Calculated properties

* diffusion of the Si vacancy along the Σ3 (112)[1-10] symmetric tilt grain boundary in fluorite CoSi2: PBEsol (remark: not checked against measurements) segregation energy from the same defect in bulk CoSi2 (negative if bound) -0.81 eV